Formula & Case & Functional & Remark & Initial-state O 1s binding-energy shift (relative to its element's mean in the defect-free film) [eV] & Initial-state O 1s binding-energy shift (relative to the same atom without the defect) [eV] \\
\hline
InGaZnO4 in the amorphous phase & O atom (bonded to 2 In and 2 Ga; 3.36 Å from the defect) at an O vacancy (charge 0; the missing O was bonded to 3 In and 1 Zn; nearest metals Zn at 1.6 Å, In at 2.0 Å, In at 2.3 Å, In at 2.5 Å and Zn at 3.0 Å) & r²SCAN & not checked against measurements; a learned potential made the glass; with the core hole its sign may differ & -0.42 & -0.07 \\